| compound | system | functional | remark | van der Waals gap (distance between facing atomic planes) [angstrom] |
|---|---|---|---|---|
| bilayer ZnI₂ with CdI₂-type layers stacked antiparallel in AbC AcB order | sites lettered from the bottom, anions in capitals | rev-vdW-DF2 | not checked against measurements; sensitive to the choice of valence shells | 3.494 |